Simulation summary

r2SCAN+rVV10 gives wurtzite AlN with Ca on 8.33% of the cation sites and Sn on 8.33% of the cation sites (stress-free, one quasi-random Al40Ca4Sn4N48 cell, uniform polarization reversal through the layered hexagonal structure) (remark: this method missed its lab check; real films switch at far lower fields) a forward-switching intrinsic Ec, from the steepest gradient of the energy–polarization path of 28.9 MV/cm and a theoretical intrinsic coercivity from the steepest slope of the polarization-reversal path, backward of 27.9 MV/cm. PBEsol gives polar o-Hf0.5Zr0.5O2 with 12.5% of the cations replaced by Ti ((111) film at +2% biaxial strain, one quasi-random Hf14Zr14Ti4O64 cell, uniform polarization reversal through the tetragonal structure) (remark: the same calculation in r2SCAN+rVV10 missed its lab check; real films switch at far lower fields) a forward-switching intrinsic Ec, from the steepest gradient of the energy–polarization path of 8.7 MV/cm and a theoretical intrinsic coercivity from the steepest slope of the polarization-reversal path, backward of 8.8 MV/cm. r2SCAN gives polar orthorhombic ZrO2 (S.G. 29, Pca21), 3.12% O site vacancies, uncompensated ((001) film at +2% biaxial strain, Zr32O62 cell, uniform polarization reversal with oxygen crossing the cation planes, through Pbcm) (remark: the same calculation in r2SCAN+rVV10 missed its lab check; real films switch at far lower fields) a forward-switching intrinsic Ec, from the steepest gradient of the energy–polarization path of 12.8 MV/cm and a theoretical intrinsic coercivity from the steepest slope of the polarization-reversal path, backward of 12.7 MV/cm. PBEsol gives wurtzite AlN with Zn on 16.7% of the cation sites and Zr on 16.7% of the cation sites ((0001) film at -3% biaxial strain, one quasi-random Al32Zn8Zr8N48 cell, uniform polarization reversal through the layered hexagonal structure) (remark: the same calculation in r2SCAN+rVV10 missed its lab check; real films switch at far lower fields) a forward-switching intrinsic Ec, from the steepest gradient of the energy–polarization path of 39.4 MV/cm and a theoretical intrinsic coercivity from the steepest slope of the polarization-reversal path, backward of 38.8 MV/cm. r2SCAN gives AlN:As (wurtzite, 4.17% of anion sites substituted) (stress-free, Al48N46As2 cell, uniform polarization reversal through the layered hexagonal structure) (remark: the same calculation in r2SCAN+rVV10 missed its lab check; real films switch at far lower fields) a forward-switching intrinsic Ec, from the steepest gradient of the energy–polarization path of 45.9 MV/cm and a theoretical intrinsic coercivity from the steepest slope of the polarization-reversal path, backward of 45.9 MV/cm. PBEsol gives polar o-Hf0.5Zr0.5O2 co-doped on the cation sublattice with Al (12.5%) and Mo (6.25%) (stress-free, one quasi-random Hf13Zr13Al4Mo2O64 cell, uniform polarization reversal with the polar and spacer layers swapping roles) (remark: the same calculation in r2SCAN+rVV10 missed its lab check; another path to the same state is lower; real films switch at far lower fields) a forward-switching intrinsic Ec, from the steepest gradient of the energy–polarization path of 5.8 MV/cm and a theoretical intrinsic coercivity from the steepest slope of the polarization-reversal path, backward of 8.7 MV/cm. r2SCAN predicts that polar o-ZrO2 with 6.25% of the cations replaced by In and 1.56% of the O sites left vacant as compensation ((111) film at +2% biaxial strain, one quasi-random Zr30In2O63 cell, uniform polarization reversal through the tetragonal structure) (remark: the same calculation in r2SCAN+rVV10 missed its lab check; probably an upper bound; real films switch at far lower fields) has a forward-switching intrinsic Ec, from the steepest gradient of the energy–polarization path of 5.4 MV/cm and a theoretical intrinsic coercivity from the steepest slope of the polarization-reversal path, backward of 6.7 MV/cm. LDA gives polar o-Hf0.5Zr0.5O2 with 6.25% of the cations replaced by Er and 1.56% of the O sites left vacant as compensation ((111) film at -2% biaxial strain, one quasi-random Hf15Zr15Er2O63 cell, uniform polarization reversal through the tetragonal structure) (remark: the same calculation in r2SCAN+rVV10 missed its lab check; real films switch at far lower fields) a forward-switching intrinsic Ec, from the steepest gradient of the energy–polarization path of 8.1 MV/cm and a theoretical intrinsic coercivity from the steepest slope of the polarization-reversal path, backward of 7.3 MV/cm.